Computed values

Formula & Space group & System & Functional & Computed VBM–CBM gap [eV] \\
\hline
In$_3$Ag$_{13}$ & Amm2 & +1% uniaxial strain along [100] & BEEF-vdW & 0.0 \\
Pd$_3$Cr & I4/mmm & -1.6% biaxial strain in the (001) plane & r2SCAN meta-GGA & 0.0 \\
GaIn$_6$AsP$_2$Sb$_4$ & Cm & - & HSE06 hybrid DFT & 0.2 \\
C$_{18}$H$_{14}$O$_2$S$_2$ & P-1 & at 2 GPa & HSEsol & 1.1 \\